DFT results

We ran r2SCAN+rVV10 on Li3YTe3 (R-3) and found that its heat of formation is -1.35 eV per atom. We ran r2SCAN meta-GGA on NiCaAsH2 (P63/mmc) and found that its heat of formation is -0.62 eV per atom.